Calculated properties

Crystal	Symmetry	System	Theory	Defect formation energy of the ionised donor at the conduction band edge [eV]
ZnSnP2	P31m	S replacing P (SP)	derived from HSE06, and from a hydrogen-like model (on r2SCAN+rVV10's band mass), and from the study of a defect (r2SCAN+rVV10, against HSE06's band edges)	0.33
ordered CdSe0.25S0.75	Pmn2_1	Cl replacing S (ClS)	derived from HSE06, and from a hydrogen-like model (on r2SCAN's band mass), and from the study of a defect (r2SCAN, against HSE06's band edges)	0.73
CdInAlGeP4	I-4	Si on Al's site	derived from HSE06, and from a hydrogen-like model (on r2SCAN's band mass), and from the study of a defect (r2SCAN, against HSE06's band edges)	0.89
Cd4Se3S	P-43m	Br on Se's site	derived from HSE06, and from a hydrogen-like model (on r2SCAN's band mass), and from the study of a defect (r2SCAN, against HSE06's band edges)	0.42